When Al-substituted rutile TiO2 (8-f.u. supercell, 2 Al_Ti, 1 oxygen vacancy) (epitaxial (101) film at 50% of the coherent strain on RuO2, lowest in energy of the configurations tested, P1, referred to ideal rutile axes) is calculated with PBEsol (remark: not checked against measurements; the film keeps a shear from its dopants' order), the lattice constant a is 4.561 Å, the lattice constant b is 4.508 Å and the lattice constant c is 2.953 Å. When the Cr_Al defect in wurtzite AlN (P63mc, hexagonal) (charge 0, spin 3/2, about Cs symmetry, nucleus: N with 3 Al at 1.89 Å and 1 Cr at 1.97 Å, 1.97 Å from the atom with the most spin) is calculated with HSE06, the isotropic ¹⁴N hyperfine coupling a is -3.13 MHz, the axial ¹⁴N hyperfine coupling b (A∥ = a + 2b) is -0.85 MHz, the quadrupole coupling eQVzz/h of ¹⁴N is 0.69 MHz, the field-gradient asymmetry η is 0.31, the net spin on the atom (in its Voronoi cell) is 0.009 electrons and the net s spin on the atom (in its PAW sphere) is -0.004 electrons. When the 12 O atoms (those within 4 Å of the defect) at an O vacancy (charge +2; the missing O was bonded to 4 Zn; nearest metals Zn at 2.4 Å, Zn at 2.5 Å, Zn at 2.7 Å, Zn at 2.8 Å and Zn at 3.2 Å) in a-GaZnO (Ga:Zn = 1:2) is calculated with r²SCAN (remark: not checked against measurements; a learned potential made the glass; without the cell's charged background, about 0.2 eV higher per unit of positive charge), the mean initial-state O 1s binding-energy shift (relative to the same atoms without the defect) is 0.13 eV. When the recoil ejection of Si(OH) from the surface of α-quartz SiO2(10-10) with 7.6 vicinal silanols per nm² (surface-normal impulse toward the vacuum on all of Si(OH), linked to the slab by 3 Si–O bonds, its Si located 1.35 Å below the uppermost atom, 1.31 nm² cell at 0 K) is calculated with RPBE on r2SCAN geometries (remark: not checked against measurements), the frozen-atom removal energy (to take neutral Si(OH) far away with every atom frozen) is 14.86 eV.